Formula & Symmetry & Case & Method & Result \\
\hline
Cr1 Mo4 V8 & No. 12 & - & isotropic Eliashberg theory in r2SCAN & r2SCAN-based isotropic Migdal–Eliashberg critical temperature corrected for spin-orbit interaction where applicable 4.2 K \\
Ba4Nb3O10 & I4/mmm & - & isotropic Eliashberg theory in r2SCAN & r2SCAN-based isotropic Migdal–Eliashberg critical temperature corrected for spin-orbit interaction where applicable 0.0 K \\
SmPd2Ga3 & P6/mmm & - & isotropic Eliashberg theory in r2SCAN & r2SCAN-based isotropic Migdal–Eliashberg critical temperature corrected for spin-orbit interaction where applicable 1.3 K \\
As1 S2 Sc3 & No. 12 & spin-orbit: if heavy & isotropic Eliashberg theory in r2SCAN & r2SCAN-based isotropic Migdal–Eliashberg critical temperature corrected for spin-orbit interaction where applicable 0.7 K \\
full-Heusler Ru$_{2}$VGa & - & - & isotropic Eliashberg theory in r2SCAN & r2SCAN-based isotropic Migdal–Eliashberg critical temperature corrected for spin-orbit interaction where applicable 0.0 K \\
Ca1 Ge2 Ru2 & No. 139 & - & isotropic Eliashberg theory in r2SCAN & r2SCAN-based isotropic Migdal–Eliashberg critical temperature corrected for spin-orbit interaction where applicable 0.0 K \\
Mo1 Nb2 Os1 & No. 216 & spin-orbit: if heavy & Eliashberg theory (on r2SCAN's linear response, with PBEsol's spin-orbit correction) & r2SCAN-based isotropic Migdal–Eliashberg critical temperature corrected for spin-orbit interaction where applicable 0.0 K; anisotropic Eliashberg T$_{c}$ (r2SCAN, with any spin-orbit correction) 0.0 K; electron-phonon coupling strength from r²SCAN with any correction for spin-orbit interaction 0.24; ω$_{log}$ (r2SCAN, with any SOC correction) 20.2 meV; electronic heat capacity coefficient calculated with r2SCAN, after any correction for spin-orbit interaction 3.92 mJ/(mol K²); electron–phonon coupling constant times mean square phonon energy 117 meV² \\
Li8Ag & I4/mmm & spin-orbit: if heavy & isotropic Eliashberg theory in r2SCAN & r2SCAN-based isotropic Migdal–Eliashberg critical temperature corrected for spin-orbit interaction where applicable 0.5 K \\
C2 Nb1 Zr1 & No. 166 & spin-orbit: if heavy & isotropic Eliashberg theory in r2SCAN & r2SCAN-based isotropic Migdal–Eliashberg critical temperature corrected for spin-orbit interaction where applicable 6.6 K \\
Hf2 Pd1 & No. 139 & spin-orbit: if heavy & Eliashberg theory (on r2SCAN's linear response, with PBEsol's spin-orbit correction) & r2SCAN-based isotropic Migdal–Eliashberg critical temperature corrected for spin-orbit interaction where applicable 0.0 K; anisotropic Eliashberg T$_{c}$ (r2SCAN, with any spin-orbit correction) 0.1 K; electron-phonon coupling strength from r²SCAN with any correction for spin-orbit interaction 0.36; ω$_{log}$ (r2SCAN, with any SOC correction) 10.9 meV; electronic heat capacity coefficient calculated with r2SCAN, after any correction for spin-orbit interaction 5.37 mJ/(mol K²); electron–phonon coupling constant times mean square phonon energy 56.5 meV² \\
C1 Ga1 V2 & No. 194 & - & isotropic Eliashberg theory in r2SCAN & r2SCAN-based isotropic Migdal–Eliashberg critical temperature corrected for spin-orbit interaction where applicable 0.0 K \\
Nb4 Si1 Zn1 & No. 124 & - & isotropic Eliashberg theory in r2SCAN & r2SCAN-based isotropic Migdal–Eliashberg critical temperature corrected for spin-orbit interaction where applicable 2.0 K \\